Computed values

[HSE06@PBE] orthorhombic thallium monofluoride (Pbcm), atomically thin sheet, 1 layer: ionization potential (IP) = 6.56 eV
[optPBE-vdW] Ni3Cu3S8 (R-3m), Au substituting for Cu (6-fold site), 1 in 6: D(E) averaged from about 0.4 eV below to about 0.4 eV above EF = 0.646 states/eV per atom
[r2SCAN] orthorhombic K2MgH3F(1 0 0) surface (Immm), 9.9 Å film: electron affinity = 0.54 eV
[optB88-vdW] Pt2CuAl (P4/mmm), Rh substituting for Cu, 1 in 8: D(E) averaged from about 0.4 eV below to about 0.4 eV above EF = 0.349 states/eV per atom
[r2SCAN] Ga8PAs7 (I-42m), Sn substituting for Ga (next to 3 As and 1 P), 1 in 16: unit cell dimension a = 5.696 Å, c = 22.69 Å, average distance from the dopant site to its 4 nearest neighbors = 2.614 Å, ΔV/V (per-atom volumes) = 2.643 %
[r2SCAN] trigonal Zr3Ta3Al2C4 (P3m1), neutral Zr monovacancy (site 1 of 3), 36-atom cell: D(E) averaged from about 0.4 eV below to about 0.4 eV above EF = 0.309 states/eV per atom
[r2SCAN+SOC] monoclinic In5AlN3As3 (Cm), Se-for-As substitution (site 2 of 3), 1 in 9: D(E) averaged from about 0.4 eV below to about 0.4 eV above EF = 0.087 states/eV per atom
[SCAN+rVV10] tetragonal Al2BAs3(1 0 0) surface (I-4m2), 5.6 Å film (remark: doubtful): work function = 5.24 eV
[HSE06] Sr2SeBr2, S-for-Br substitution in a sheet, 1 in 14: substitutional energy = 2.71 eV
[r2SCAN+D3(BJ)] TaSn2S2Se4 (C2/m), sheet, 1 layer: average nearest-neighbour interatomic distance = 2.579 Å, separation of the outermost nuclei along the surface normal = 3.091 Å, unit cell dimension a = 3.643 Å, cell parameter along the b axis = 19.90 Å
[r2SCAN] V5W4Ru (P4/mmm): theoretical electronic band gap = 0.00 eV
[HSE06] Mg2CdZnTe4 (R3m), (11-20) surface, 11.2 Å film: average nearest-neighbour interatomic distance = 2.718 Å, distance between the top and bottom atomic planes of the slab = 9.691 Å, min. internuclear distance = 2.591 Å
[PBEsol] CuBiS2 (Fdd2), (100) surface, 7.6 Å film: surface energy per unit area = 0.23 J/m²
[r2SCAN+rVV10] trigonal ordered AlP0.5As0.25Sb0.25(11-20) surface (P3m1), 8.0 Å film: electron affinity = 3.86 eV
[rMS-RPBEl] tetragonal TaPd2Cu(1 1 0) surface (P4/mmm), 8.0 Å film (remark: doubtful): D(E) averaged from about 0.2 eV below to about 0.2 eV above EF = 0.735 states/eV per atom
[HSE06] rhombohedral SrCa2Mg2Ga2(11-20) surface (R-3m), 9.7 Å film (remark: doubtful: it includes the strain energy of another functional's geometry): surface energy per unit area = 0.75 J/m²
[r2SCANh] rhombohedral Cu3TaS3Te (R3m), Co-for-Cu substitution, 1 in 12: theoretical largest spacing between adjacent energy levels near the Fermi level = 2.240 eV, theoretical energy gap between occupied and unoccupied states = 2.240 eV, net μ_spin per cell = 2 μ_B, maximum atom-resolved spin moment = 1.924 μ_B
[r2SCAN] tetragonal tungstia (P4/nmm), Te-for-W substitution, 1 in 8: unit cell dimension a = 5.346 Å, c = 3.866 Å, average distance from the dopant site to its 6 nearest neighbors = 1.900 Å, ΔV/V (per-atom volumes) = -1.427 %
[PET-OMat-S (machine-learned potential)] monoclinic Na3VBr6 (C2), neutral Na monovacancy (site 2 of 3), 30-atom cell, from the pure elements: formation energy = 2.93 eV
[PBEsol] Zr6PdIn (I4/mmm), (100) surface, 6.6 Å film: work function = 3.89 eV
[PBEsol] Nb11PdSe16 (Pm): D(E) averaged from about 0.4 eV below to about 0.4 eV above EF = 0.406 states/eV per atom
[HISS] rhombohedral Zr6AlO (R-3), neutral Al monovacancy, 32-atom cell: D(E) averaged from about 0.4 eV below to about 0.4 eV above EF = 0.661 states/eV per atom
[r2SCAN+SOC] MoN (P63/mmc), Pt substituting for Mo (site 2 of 2), 1 in 16 (remark: doubtful: it includes the strain energy of another functional's geometry): substitutional energy = 4.50 eV
[PET-MAD-S 1.6 (machine-learned potential)] L12 VRh3, Sb-for-Rh substitution, 1 in 24: substitutional energy = 0.64 eV